DFT results

Al2Ga2SbAs3 in R3m, #160, (11-20)-oriented surface, 10.4 Å film by DFT (PBE) => mean distance to the nearest neighbour 2.494 Å, distance between the film's outermost nuclei 9.349 Å, shortest distance between two atoms 2.440 Å
SnInCu2Au2 in I4mm, #107, (100)-oriented surface, 6.0 Å film by DFT (PBEsol) => mean distance to the nearest neighbour 2.651 Å, distance between the film's outermost nuclei 4.156 Å, shortest distance between two atoms 2.579 Å
CoFeB2 in Pmn21, #31, (100)-oriented surface, 4.5 Å film by DFT (PBE) => mean distance to the nearest neighbour 1.944 Å, distance between the film's outermost nuclei 2.931 Å, shortest distance between two atoms 1.798 Å
InNbO4 (indium orthoniobate) in P2/c, #13, (001)-oriented surface, 5.1 Å film by r2SCAN meta-GGA => mean distance to the nearest neighbour 1.907 Å, distance between the film's outermost nuclei 4.258 Å, shortest distance between two atoms 1.804 Å